Computed values

Crystal  Case  Method  Remark  Result
Si₀.₅Ge₀.₅(100)-(2×1):H with one H per dimer atom  Xe atom (no bond to the surface) of reacted XeF2 (split into Xe (with no bond to the surface), F (on Si) and F (on Ge)), adsorption density 0.82 nm⁻²  PBEsol ΔSCF on r²SCAN+rVV10 geometries  its lab check passed, but had no case like this; one random arrangement of the alloy; other products may be lower  core-level Xe 3d5/2 binding energy (from the vacuum level of the adsorbate-free surface, calibrated to one measured line) 675.03 eV
surface-hydroxylated m-ZrO₂(-111) (4.5 OH_br/nm²)  Xe atom (no bond to the surface) of reacted XeF2 (split into Xe (with no bond to the surface) and 2 × F (on Zr)), adsorption density 0.75 nm⁻²  PBEsol ΔSCF on r²SCAN+rVV10 geometries  its lab check passed, but had no case like this; other products may be lower  core-level Xe 3d5/2 binding energy (from the vacuum level of the adsorbate-free surface, calibrated to one measured line) 675.12 eV
amorphous HfO₂ with a surface OH density of 6.7 nm⁻²  Xe atom (no bond to the surface) of reacted XeF2 (split into Xe (with no bond to the surface) and 2 × F (on Hf)), adsorption density 0.84 nm⁻²  PBEsol ΔSCF on r²SCAN+rVV10 geometries  its lab check passed, but had no case like this; one small patch, and a learned potential made the glass; other products may be lower  core-level Xe 3d5/2 binding energy (from the vacuum level of the adsorbate-free surface, calibrated to one measured line) 674.58 eV
4H-SiC(0001) slab with one H atom bonded to each top-layer Si atom  Xe atom (no bond to the surface) of reacted XeF2 (split into Xe (with no bond to the surface), HF (with H from the slab, with no bond to the surface) and F (on Si)), adsorption density 1.02 nm⁻²  r²SCAN ΔSCF on r²SCAN+rVV10 geometries  its lab check passed, but had no case like this; other products may be lower  core-level Xe 3d5/2 binding energy (from the vacuum level of the adsorbate-free surface, calibrated to one measured line) 675.15 eV
(0001) face of ruthenium with 25% of its hcp hollows filled by oxygen in a 2×2 superstructure  Xe atom (bonded to Ru of the surface) of reacted XeF2 (split into Xe (on Ru) and 2 × F (on Ru)), adsorption density 0.99 nm⁻²  PBEsol ΔSCF on r²SCAN+rVV10 geometries  its lab check passed, but had no case like this; other products may be lower  core-level Xe 3d5/2 binding energy (from the Fermi level, calibrated to one measured line) 669.86 eV
amorphous Al2O3 with 7.2 F per nm²  Xe atom (no bond to the surface) of reacted XeF2 (split into Xe (with no bond to the surface) and 2 × F (on Al)), coverage 0.90 per nm²  PBEsol ΔSCF on r²SCAN+rVV10 geometries  its lab check passed, but had no case like this; one small patch, and a learned potential made the glass; the surface is metastable, as it has a lower form; other products may be lower  core-level Xe 3d5/2 binding energy (from the vacuum level of the adsorbate-free surface, calibrated to one measured line) 675.81 eV
dried amorphous SiO₂ substrate with exposed, strained silicon sites and 1.4 × 10¹⁴ free OH groups per cm²  Xe atom (in FXe; bonded to F, and to O of the surface) of reacted XeF2 (split into FXe (on O) and F (on Si)), adsorption density 0.69 nm⁻²  r²SCAN ΔSCF on r²SCAN+rVV10 geometries  its lab check passed, but had no case like this; one small patch, and a learned potential made the glass; the surface is metastable, as it has a lower form; other products may be lower; less sure, as electrons probably drifted into a level that the hole pulls down  core-level Xe 3d5/2 binding energy (from the vacuum level of the adsorbate-free surface, calibrated to one measured line) 678.35 eV
AlN(0001), with NH2 on three in four of the top Al atoms and NH3 on the rest  Xe atom (no bond to the surface) of reacted XeF2 (split into Xe (with no bond to the surface), F (with no bond to the surface) and F (on Al)), coverage 1.00 per nm²  r²SCAN ΔSCF on r²SCAN+rVV10 geometries  its lab check passed, but had no case like this; the slab has an unscreened polarization field; the slab's own field lowers the top's lines by roughly 0.55 eV against the substrate's; other products may be lower  core-level Xe 3d5/2 binding energy (from the vacuum level of the adsorbate-free surface, calibrated to one measured line) 674.65 eV
Mo(110) slab with a p(2×1) array of O adatoms in threefold-coordinated hollows (½ monolayer)  Xe atom (no bond to the surface) of reacted XeF2 (split into Xe (with no bond to the surface) and 2 × F (on Mo)), adsorption density 0.89 nm⁻²  r²SCAN ΔSCF on r²SCAN+rVV10 geometries  its lab check passed, but had no case like this; other products may be lower  core-level Xe 3d5/2 binding energy (from the Fermi level, calibrated to one measured line) 669.84 eV